Task: estimate the rev-vdW-DF2 result for subsurface interstitial Si under the ferromagnetic Ni(100) surface (1.8 Si atoms/nm², most stable site 2.15 to 4.3 Å deep) (remark: metastable, as a structure with a displaced host atom lies over 1 eV lower).
Answer: lowest of the three vibrational frequencies of Si (host atoms fixed) 401 cm⁻¹, middle of the three vibrational frequencies of Si (host atoms fixed) 406 cm⁻¹ and ν_max(Si) (highest of 3 modes, fixed host) 464 cm⁻¹

Task: estimate the rev-vdW-DF2 result for the transition state for Si diffusion into Rh(110) (1.6 Si atoms/nm², between its most stable site on the surface and that 2.15 to 4.3 Å deep) (remark: a whole plane shifted sideways, so it may depend on the slab's size; the saddle leads to a state with a displaced host atom).
Answer: lower frequency of the two Si modes orthogonal to the reaction coordinate in a rigid host 385 cm⁻¹ and Si vibrational frequency (higher of two transverse modes, frozen lattice) 459 cm⁻¹